DFT results

Within DFT (r2SCAN), double perovskite Ba$_{2}$DySbO$_{6}$ (remark: 4f moments left out) is found to have a magnetic moment of 0.00 μB per atom.
Bi$_{2}$AsS$_{2}$(10-1) (space group P-1) (atoms: as cut) was studied in r2SCAN+rVV10, where its ionisation energy I at the semilocal level equals 4.72 eV and its depth of the conduction band minimum below the vacuum level in semilocal DFT equals 4.04 eV.
Zr$_{2}$NiGe$_{2}$(112) (space group C2/m) (no spin) was studied in DFT (r2SCAN), where its specific surface energy equals 1.85 J/m^2.
Sc$_{4}$InSe$_{6}$ (space group Cmcm) was studied in r2SCAN+rVV10, where its calculated density equals 5.03 g/cm^3, its energy relative to competing phases equals 107 meV per atom, its cohesive energy (E$_{coh}$) equals 4.94 eV atom⁻¹ and its DOS at E$_{F}$ equals 0.28 per eV per atom.
Zr$_{2}$CuSb$_{3}$ (space group P2$_{1}$/m) was studied in r2SCAN+rVV10, where its modulus of rigidity (G) equals 48 GPa and its Young's modulus E equals 122 GPa.
Hf$_{7}$TaO$_{16}$ (space group P1) was studied in DFT (r2SCAN) (remark: the magnetic order is undecided), where its site magnetic moment (max.) equals 0.36 μ_B, its μ$_{0M}$ equals 0.04 T and its energy gain of the FM state over the most stable alternative spin configuration equals 1 meV per magnetic atom.
GaSn$_{2}$Bi (space group I-42d) was studied in r2SCAN+rVV10, where its calculated density equals 6.44 g/cm^3, its energy relative to competing phases equals 52 meV per atom, its cohesive energy (E$_{coh}$) equals 3.08 eV atom⁻¹ and its DOS at E$_{F}$ equals 0.09 per eV per atom.
Within DFT (r2SCAN), Th$_{2}$HgPb$_{5}$(201) (space group Pbam) is found to have a r2SCAN-calculated energy of nondissociative adsorption of NH$_{3}$ of -1.15 eV.
CaIr2GaSi (space group P4/nmm) was studied in DFT (r2SCAN), where its formation energy from the elements equals -0.90 eV atom⁻¹.
Within DFT (r2SCAN), Ruddlesden-Popper Sr$_{3}$Hf$_{2}$O$_{7}$ (space group Cmc2$_{1}$) is found to have a magnetic moment of 0.00 μB per atom.
Sc$_{2}$MnNi$_{3}$ (space group R-3m) was studied in DFT (r2SCAN), where its calculated density equals 6.26 g/cm^3, its energy relative to competing phases equals -13 meV per atom, its cohesive energy (E$_{coh}$) equals 4.64 eV atom⁻¹ and its DOS at E$_{F}$ equals 0.73 per eV per atom.
Within DFT (r2SCAN), SrAg3As2 (space group C2/m) is found to have a V/N of 21.5 Å3/atom.
Within r2SCAN+rVV10, Cu$_{2}$SiSe$_{2}$S (space group Cmc2$_{1}$) is found to have a magnetic moment of 0.00 μB per atom.
monoclinic silver carbonate was studied in DFT (r2SCAN), where its high-frequency dielectric constant ε$_{∞}$ (r2SCAN) equals 4.32.
Gd2PdAl3 (space group P63/mmc) was studied in DFT (r2SCAN), where its bulk elastic modulus equals 91 GPa.
Within DFT (LDA), Ir2B (space group P63/mmc) is found to have a calculated density of 19.02 g/cm^3, an energy relative to competing phases of 29 meV per atom and a DOS at E$_{F}$ of 0.59 per eV per atom.
HfSnO$_{4}$ (space group P2/c) was studied in r2SCAN+rVV10, where its formation energy from the elements equals -2.88 eV atom⁻¹.
CaSnSe$_{2}$ (space group P4/mmm) was studied in DFT (r2SCAN), where its calculated density equals 4.90 g/cm^3, its energy relative to competing phases equals 24 meV per atom, its cohesive energy (E$_{coh}$) equals 3.96 eV atom⁻¹ and its DOS at E$_{F}$ equals 0.00 per eV per atom.
Within DFT (r2SCAN), HfZr2Mn8Al (space group Cm) is found to have a calculated E$_{gap}$ of 0.00 eV.
Within DFT (r2SCAN), Cu4Mo5O17 (space group P-1) is found to have a calculated density of 5.35 g/cm^3, an energy relative to competing phases of 1 meV per atom and a cohesive energy (E$_{coh}$) of 5.26 eV atom⁻¹.
ZrCoBC(001) (space group P4/nmm) (slab: large) was studied in RPBE, where its adsorption energy of atomic oxygen at the GGA-RPBE level equals 0.003 eV.
TiW$_{8}$ (space group R-3) was studied in DFT (r2SCAN), where its formation energy from the elements equals -0.06 eV atom⁻¹.
Within DFT (r2SCAN), Sc$_{4}$Co$_{3}$Ru(111) (space group P4/mmm) is found to have a specific surface energy of 2.06 J/m^2.
Li$_{4}$GaF$_{7}$ (space group P-1) was studied in r2SCAN+rVV10, where its modulus of rigidity (G) equals 33 GPa and its Young's modulus E equals 82 GPa.